Calculated properties

When a Ga atom (bonded to 4 O; 3.33 Å from the defect) at interstitial H (charge -1; as H on metal; nearest metals Ga at 1.5 Å, Ga at 2.5 Å, Zn at 2.8 Å, Ga at 3.3 Å and Ga at 3.4 Å) in low-density a-InGaZnO<sub>4</sub> (ρ = 5.53 g/cm³) is calculated with LAK on r²SCAN geometries (remark: such values missed their lab check; a learned potential made the glass; usually not the lowest form at this charge; includes a lasting rearrangement of the glass), the ⁷¹Ga quadrupolar coupling constant C_Q is 14.7 MHz.